Simulation summary

## zinc-blende GaSb in F-43m, Sb on Ga's site, charge +2, atom: Sb with 4 Sb at 2.85 Å, part of the defect
HSE06 ΔSCF on r²SCAN geometries results
remark: such values missed their lab check, which had only other elements; one k-point can split like atoms by about 0.3 eV
Sb 3d core-level shift relative to the perfect crystal: 1.65 eV

## zinc-blende Si0.5Ge0.5, (P_{Ge}–Sb_{Si}) defect complex, an ordered alloy, charge 0, atom: Sb with 3 Ge at 2.61 to 2.62 Å and 1 P at 3.24 Å, part of the defect
HSE06 ΔSCF on r²SCAN geometries results
remark: such values missed their lab check, which had only other elements; one k-point can split like atoms by about 0.3 eV
Sb 3d binding energy minus that of antimony substituting for silicon in charge state +1: -1.04 eV

## diamond-cubic Ge in Fd-3m, (Sb_{Ge}–F_{i}) defect complex, at the measured lattice, charge 0, atom: Sb with 1 F at 2.31 Å and 4 Ge at 2.62 to 2.63 Å, part of the defect
PBEsol ΔSCF on r²SCAN geometries results
remark: such values missed their lab check, which had only other elements; one k-point can split like atoms by about 0.3 eV
Sb 3d binding energy minus that of antimony substituting for germanium in charge state +1: -0.26 eV